formula	symmetry	method	ρ [g/cm³]	decomposition energy (negative if stable) [meV per atom]	cohesion energy [eV/atom]	total DOS at the Fermi energy [per eV per atom]
In2N	P42/nmc	DFT-r2SCAN	7.13	269	2.99	0.23